Simulation summary

According to r²SCAN, an In atom (with a share of the trapped electrons; neighbours O at 2.19, 2.24, 2.28 and 2.38 Å; nearest metal In at 2.81 Å; 2.91 Å from the defect) at interstitial H (charge -1; as a hydroxyl; nearest metals Zn at 2.4 Å, In at 2.6 Å, In at 2.9 Å, In at 3.0 Å and In at 3.0 Å) in amorphous In-Zn oxide (In:Zn = 5:1) (remark: not checked against measurements; a learned potential made the glass; the structure isn't a minimum in HSE06; it may ionize in a larger cell; metals trap two of the electrons, and in HSE06 such forms are almost never as stable as charge +1; includes a lasting rearrangement of the glass; without the cell's charged background, about 0.2 eV higher per unit of positive charge; with the core hole its sign may differ) has an initial-state In 1s binding-energy shift (relative to its element's mean in the defect-free film) of 0.63 eV and an initial-state In 1s binding-energy shift (relative to the same atom without the defect) of 0.15 eV.